First-principles data

Calculations on a tungsten vacancy near the interface of amorphous HfO$_{2}$ on monolayer WS$_{2}$ (3.1 Å from interface 2 on the monolayer WS$_{2}$ side, 6-fold S-coordinated site) with HSE06+D3(BJ) (remark: one site in one model; includes a wider rearrangement of the stack; the carrier is trapped on other atoms nearby; not converged with the cell's size; this method missed its lab check) yield an effective correlation energy U (charge +2) of 0.29 eV.

Calculations on a Zn atom (bonded to 4 O; 3.76 Å from the defect) at an O vacancy holding one H (charge -1; as H on metal; the missing O was bonded to 3 Ga; nearest metals Ga at 1.7 Å, Ga at 2.0 Å, Ga at 2.2 Å, Ga at 3.0 Å and Zn at 3.3 Å) in a-InGaZnO$_{4}$ (cooling rate 3 K/ps) with HSE06 on r2SCAN geometries (remark: such values missed their lab check; a learned potential made the glass; metals trap two of the electrons, and in HSE06 such forms are almost never as stable as charge +1) yield a quadrupole coupling C_Q of ⁶⁷Zn of 13.9 MHz.

With HISS, we obtain for O interstitial in 3:1:1 (In:Ga:Zn) amorphous In-Ga-Zn oxide (site hosting a peroxo group at defect charge 0, one O having Zn and In neighbors at 1.99 and 2.18 Å respectively, its partner three In at 2.15, 2.24 and 2.64 Å) (remark: a learned potential made the glass; not checked against measurements, and a related check on crystals missed; a single hole may be bound too weakly; one site in one model; includes a lasting rearrangement of the glass) a transition level below conduction band (-1/-2) of 1.48 eV and a transition level above valence band (-1/-2) of 1.60 eV.

With HSE06//r2SCAN+rVV10, we obtain for the reaction H2O(g) → O(surface) + H2(g) on clean Si$_{0.5}$Ge$_{0.5}$(100)-p(2×2) with asymmetric dimers after uptake of 3.3 O/nm² (surface unit cell of 1.23 nm²) (remark: r2SCAN+rVV10 missed its lab check on metals; a rebuilt layer, which a real surface needn't reach; one random arrangement of the alloy) a mean reaction energy (from zero up to this coverage) of -1.19 eV.